Computed values

crystal & symmetry & system & method & remark & result \\
\hline
In$_{6}$Se$_{5}$S & Cm & - & PBE0@PBE & - & calculated minimum direct band gap 1.627 eV \\
GeSi$_{9}$ & Cm & neutral $\mathrm{Ge_{Si}}$ (site 1 of 9), 30-atom simulation cell & HSE06@PBE & doubtful: the k-points may have missed a band edge, or a crossing of bands & calculated largest eigenvalue gap in the neighborhood of the Fermi level 1.239 eV; calculated electronic gap between occupied and empty levels 1.239 eV \\
MnSbSe$_{2}$I & C2/m & neutral $\mathrm{V_{Mn}}$ (next to 4 I and 2 Se), 30-atom simulation cell & r2SCAN meta-GGA & - & total magnetic moment per cell 23 μ_B; max. atomic spin moment m$_{s}$ 4.371 μ_B \\
ScSi2TaO8 & I-4m2 & Ga substituting for Si (site 2 of 2), 1 in 6 & r2SCAN meta-GGA & - & lattice parameter a 6.504 Å; c-axis lattice parameter 6.016 Å; mean distance between the dopant and its 4 nearest neighbours 1.796 Å; relative change in volume per atom 1.989 % \\
NiFe & - & (001)-oriented slab, thickness ≈ 9 Å, indexed as {110} in the underlying cubic cell, Mn substituted for the outermost Fe & r2SCAN meta-GGA & - & vacuum work function 3.91 eV \\
lonsdaleite (carbon) & P6$_{3}$/mmc & (10-11)-oriented surface, 8.7 Å thick hydrogen-passivated film & PBE0@PBE & - & electron affinity (EA) 0.42 eV \\
Bi$_{2}$Sb$_{2}$S$_{3}$Se$_{3}$ & Cm & - & PBE+D3(BJ) & - & lattice parameter a 6.956 Å; b-axis length 4.013 Å; c-axis lattice parameter 18.71 Å; crystallographic density D$_{x}$ 6.375 g/cm3; mean nearest-neighbor separation 2.784 Å; average distance between Se and its 3 nearest neighbours 2.931 Å \\
HfZrTi$_{2}$O$_{8}$ & P2 & neutral $\mathrm{H_{i}}$, 36-atom simulation cell & DFT (PBE) & - & maximum atomic displacement in the host lattice 0.432 Å \\
TiTaC$_{2}$ & R-3m & neutral $\mathrm{Ta_{Ti}}$, 28-atom cell, chemical potentials of the pure elements & PET-OMat-S (machine-learned potential) & - & energy of formation 0.55 eV \\
hafnium trisulphide & P2$_{1}$/m & two-dimensional (2D) nanosheet, layer count 1 & GLLB-SC & - & electron effective mass m* 0.44 m0 \\
GeSi$_{3}$ & C2 & neutral $\mathrm{F_{i}}$, 24-atom simulation cell & HSEsol & doubtful: the step to a band edge, which was taken from another method's bands, may not hold here & calculated electronic gap between occupied and empty levels 0.000 eV \\
Ga$_{3}$P$_{2}$Sb & P3m1 & $\mathrm{Ge_{P}}$ (site 4 of 4), 1 in every 12 substituted & PET-MAD-S 1.6 (machine-learned potential) & - & substitutional energy 1.34 eV \\